Simulation summary

r2SCAN gives the neutral Ca vacancy in trigonal CaCuAs in #157 (27-atom cell) a calculated gap between the highest occupied and lowest unoccupied levels of 0.000 eV.

r2SCAN predicts that the orthorhombic CrRu2 (1 0 0) surface in #62 (7.7 Å film) has a calculated bandgap energy of 0.00 eV.